Computed values

| Formula | Space group | System | Functional | Remark | Result | measured |
|---|---|---|---|---|---|---|
| Cd2SSe | P3m1 | neutral Cd vacancy (next to 3 S and 1 Se), 36-atom cell, from the pure elements | DFT (PBEsol) | - | energy of formation 3.6 eV | - |
| CoTe$_{2}$ (010) surface | Pnnm | slab thickness = 18.6 Å | DFT (PBE) | doubtful: it includes the strain energy of another functional's geometry | surface energy per unit area 0.2 J/m^2 | - |
| Sn$_{4}$Se$_{7}$S | R3m | - | DFT (PBE) | doubtful | reciprocal of the direction-averaged inverse hole effective mass 0.683 mₑ | - |
| Sn3SiGe4 | R3 | - | SevenNet-0 (machine-learned potential) | - | ΔE$_{mix}$ vs. R3 Sn$_{3}$Ge$_{5}$ and R3 Sn$_{3}$Si$_{5}$ -10.42 meV/atom | - |
| Ge5SiN8 | I-4 | S substituting for N (next to 3 Ge), 6.25% S | DFT (PBEsol) | - | theoretical maximum bandgap in the neighbourhood of the Fermi energy 1.235 eV; theoretical E$_{gap}$ (HOMO-LUMO) 0.000 eV | - |
| wurtzite AlP (11$\bar{2}$0) surface | P6$_{3}$mc | slab thickness = 9.7 Å | DFT (PBEsol) | - | ionization potential (IP) 5.8 eV | - |
| SiC (10$\bar{1}$0) surface | P6$_{3}$/mmc | slab thickness = 5.0 Å | DFT (PBEsol) | - | conduction band minimum below the vacuum level 5.8 eV | SiC (6H, P63mc): electron affinity 3.7 eV (300 K) |
| Li$_{2}$GeO$_{3}$ (100) surface | Cmc2$_{1}$ | slab thickness = 9.7 Å | LAK | doubtful: it includes the strain energy of another functional's geometry | surface energy per unit area 0.7 J/m^2 | - |